| Formula | Symmetry | Method | Result |
|---|---|---|---|
| ordered LaPd₃Sn₀.₅Ge₀.₅ | No. 12 | PET-MAD-S 1.6 (machine-learned potential) | shear modulus (VRH average) 26.99 GPa; Hill Young's modulus E_H 73.32 GPa; maximum zone-centre vibrational frequency of the computational cell 285.1 cm^-1; energy of mixing ΔE_mix (reference states: LaPd₃Ge and LaPd₃Sn, both in space group Imma) 0.144 meV/atom; isotropic Poisson ratio (VRH) 0.358; polycrystalline longitudinal elastic wave velocity v_l 3.722 km s⁻¹ |
| SrBa₃O₃ | No. 160 | MACE-MPA-0 (machine-learned potential) | shear modulus (VRH average) 10.75 GPa; Hill Young's modulus E_H 28.20 GPa; maximum zone-centre vibrational frequency of the computational cell 326.1 cm^-1; energy of mixing ΔE_mix (reference states: Ba₄O₃ and Sr₄O₃, both in space group P4̄3m) 1.484 meV/atom; isotropic Poisson ratio (VRH) 0.312; polycrystalline longitudinal elastic wave velocity v_l 3.085 km s⁻¹ |
| Sn₂CuAuAg₇ | No. 8 | PET-OMat-S (machine-learned potential) | shear modulus (VRH average) 15.73 GPa; Hill Young's modulus E_H 44.40 GPa; maximum zone-centre vibrational frequency of the computational cell 141.9 cm^-1; isotropic Poisson ratio (VRH) 0.411; polycrystalline longitudinal elastic wave velocity v_l 3.188 km s⁻¹; speed of sound (shear waves, polycrystal) 1.237 km s⁻¹ |
| Pb₃SnCa₂Sr₂Te₈ | No. 12 | PET-OMAD-S (machine-learned potential) | shear modulus (VRH average) 21.71 GPa; Hill Young's modulus E_H 54.96 GPa; maximum zone-centre vibrational frequency of the computational cell 162.8 cm^-1; energy of mixing ΔE_mix (reference states: SrCaSn₂Te₄ and SrCaPb₂Te₄, both in space group P2/m) -1.368 meV/atom; isotropic Poisson ratio (VRH) 0.266; polycrystalline longitudinal elastic wave velocity v_l 3.310 km s⁻¹ |
| TeSeO4 | C2221 | DFT (PBEsol) | shear modulus (VRH average) 20.44 GPa; Hill Young's modulus E_H 51.65 GPa; maximum zone-centre vibrational frequency of the computational cell 773.9 cm^-1; isotropic Poisson ratio (VRH) 0.263; polycrystalline longitudinal elastic wave velocity v_l 3.448 km s⁻¹; speed of sound (shear waves, polycrystal) 1.955 km s⁻¹ |
| Cu₅Pt₇ | No. 25 | EAM (force field) | shear modulus (VRH average) 55.32 GPa; Hill Young's modulus E_H 152.1 GPa; isotropic Poisson ratio (VRH) 0.375 |
| FrRuF6 | R-3m | DFT (PBEsol) | shear modulus (VRH average) 5.09 GPa; Hill Young's modulus E_H 13.44 GPa; elastic modulus C11 22.80 GPa; elastic modulus C12 9.46 GPa; elastic modulus C13 5.34 GPa; elastic modulus C33 25.83 GPa |
| ordered CuAlSe₀.₅Te₁.₅ | No. 5 | GAM | shear modulus (VRH average) 23.46 GPa; Hill Young's modulus E_H 58.91 GPa; isotropic Poisson ratio (VRH) 0.256 |
| CoPtNi5 | R3m | EAM (force field) | shear modulus (VRH average) 69.09 GPa; Hill Young's modulus E_H 183.7 GPa; elastic modulus C11 293.9 GPa; elastic modulus C12 135.8 GPa; elastic modulus C13 113.0 GPa; elastic modulus C33 303.4 GPa |
| Mo₅Ti₂Ta | No. 131 | EAM (force field) | shear modulus (VRH average) 94.71 GPa; Hill Young's modulus E_H 246.8 GPa; elastic modulus C11 322.0 GPa; elastic modulus C12 152.2 GPa; elastic modulus C13 154.2 GPa; elastic modulus C33 314.7 GPa |
| ordered ZrSn₀.₁₂₅Si₀.₃₇₅Ge₀.₅ | No. 8 | PET-OMat-S (machine-learned potential) | shear modulus (VRH average) 65.51 GPa; Hill Young's modulus E_H 166.6 GPa; maximum zone-centre vibrational frequency of the computational cell 340.2 cm^-1; energy of mixing ΔE_mix (reference states: Zr₂SiGe and Zr₂SnGe, both in space group Pmc21) 8.894 meV/atom; isotropic Poisson ratio (VRH) 0.271; polycrystalline longitudinal elastic wave velocity v_l 5.598 km s⁻¹ |
| ordered Hf₀.₅Zr₁.₂₅Ti₀.₂₅CN | No. 12 | PET-OMat-S (machine-learned potential) | shear modulus (VRH average) 152.3 GPa; Hill Young's modulus E_H 374.1 GPa; maximum zone-centre vibrational frequency of the computational cell 656.1 cm^-1; energy of mixing ΔE_mix (reference states: HfTi₃C₂N₂ and HfZr₃C₂N₂, both in space group R3̄m) 20.39 meV/atom; isotropic Poisson ratio (VRH) 0.228; polycrystalline longitudinal elastic wave velocity v_l 7.254 km s⁻¹ |